DFT results

La$_{4}$ThSbTe$_{4}$ (space group I4/m), spin-orbit: if heavy; Eliashberg theory (on r²SCAN's linear response, with PBEsol's spin-orbit correction); coherence length ξ of the defect-free superconductor from r2SCAN, with any correction for spin-orbit interaction 2395 nm; λ⟨ω²⟩ (r2SCAN, with any SOC correction) 46 meV²
ZrTa$_{3}$C$_{4}$ (space group Cmmm), spin-orbit: if heavy; Eliashberg theory (on r²SCAN's linear response, with PBEsol's spin-orbit correction); coherence length ξ of the defect-free superconductor from r2SCAN, with any correction for spin-orbit interaction 79 nm; r2SCAN pairing gap variation over the Fermi surface, with spin-orbit correction if any 35 %; λ⟨ω²⟩ (r2SCAN, with any SOC correction) 1231 meV²
LaPd$_{4}$Sn$_{12}$ (space group Im$\bar{3}$); Eliashberg theory (on r²SCAN's linear response, with PBEsol's spin-orbit correction); coherence length ξ of the defect-free superconductor from r2SCAN, with any correction for spin-orbit interaction 160 nm; λ⟨ω²⟩ (r2SCAN, with any SOC correction) 79 meV²; ω$_{log}$ (r2SCAN, with any SOC correction) 7.6 meV
Sc$_{4}$SnS$_{2}$ (space group R$\bar{3}$m), spin-orbit: if heavy; Eliashberg theory (on r²SCAN's linear response, with PBEsol's spin-orbit correction); coherence length ξ of the defect-free superconductor from r2SCAN, with any correction for spin-orbit interaction 551 nm; λ⟨ω²⟩ (r2SCAN, with any SOC correction) 158 meV²
SrAuGa (space group Pnma), spin-orbit: if heavy; Eliashberg theory (on r²SCAN's linear response, with PBEsol's spin-orbit correction); coherence length ξ of the defect-free superconductor from r2SCAN, with any correction for spin-orbit interaction 775 nm; electron–phonon coupling constant times mean square phonon energy 55.8 meV²
Hf5In (space group P4/mmm), spin-orbit: if heavy; Eliashberg theory (on r²SCAN's linear response, with PBEsol's spin-orbit correction); coherence length ξ of the defect-free superconductor from r2SCAN, with any correction for spin-orbit interaction 279 nm; λ⟨ω²⟩ (r2SCAN, with any SOC correction) 72 meV²
InSnO$_{2}$ (space group R$\bar{3}$m); Eliashberg theory (on r²SCAN's linear response, with PBEsol's spin-orbit correction); coherence length ξ of the defect-free superconductor from r2SCAN, with any correction for spin-orbit interaction 694 nm; λ⟨ω²⟩ (r2SCAN, with any SOC correction) 194 meV²; ω$_{log}$ (r2SCAN, with any SOC correction) 10.4 meV
Ta3SiN (space group Cmcm); Eliashberg theory (on r²SCAN's linear response, with PBEsol's spin-orbit correction); coherence length ξ of the defect-free superconductor from r2SCAN, with any correction for spin-orbit interaction 184 nm; λ⟨ω²⟩ (r2SCAN, with any SOC correction) 469 meV²; ω$_{log}$ (r2SCAN, with any SOC correction) 19.2 meV
HfTa$_{3}$C$_{4}$ (space group Cmmm), spin-orbit: if heavy; Eliashberg theory (on r²SCAN's linear response, with PBEsol's spin-orbit correction); coherence length ξ of the defect-free superconductor from r2SCAN, with any correction for spin-orbit interaction 80 nm; r2SCAN pairing gap variation over the Fermi surface, with spin-orbit correction if any 39 %; λ⟨ω²⟩ (r2SCAN, with any SOC correction) 1222 meV²
Sn$_{4}$SbSe$_{7}$ (space group P$\bar{3}$m1), spin-orbit: if heavy; Eliashberg theory (on r²SCAN's linear response, with PBEsol's spin-orbit correction); coherence length ξ of the defect-free superconductor from r2SCAN, with any correction for spin-orbit interaction 14 nm; r2SCAN pairing gap variation over the Fermi surface, with spin-orbit correction if any 50 %; λ⟨ω²⟩ (r2SCAN, with any SOC correction) 127 meV²
LaAu$_{2}$Zn$_{3}$ (space group P6/mmm); Eliashberg theory (on r²SCAN's linear response, with PBEsol's spin-orbit correction); coherence length ξ of the defect-free superconductor from r2SCAN, with any correction for spin-orbit interaction 64 nm; λ⟨ω²⟩ (r2SCAN, with any SOC correction) 87 meV²; ω$_{log}$ (r2SCAN, with any SOC correction) 7.9 meV
Ba$_{2}$PtAl (space group Amm2), spin-orbit: if heavy; Eliashberg theory (on r²SCAN's linear response, with PBEsol's spin-orbit correction); coherence length ξ of the defect-free superconductor from r2SCAN, with any correction for spin-orbit interaction 171 nm; r2SCAN pairing gap variation over the Fermi surface, with spin-orbit correction if any 48 %; electron–phonon coupling constant times mean square phonon energy 89.8 meV²